Task: estimate the r2SCAN meta-GGA result for AlN (space group P63mc) (wurtzite structure, in compression along [2-1-10], other stresses relaxed).
Answer: distance between the Al-N neighbours that the load stretches most (at 10% compressive strain) 1.869 Å, distance between the Al-N neighbours that the load stretches most (at 12% compressive strain) 1.865 Å and distance between the Al-N neighbours that the load stretches most (at 14% compressive strain) 1.860 Å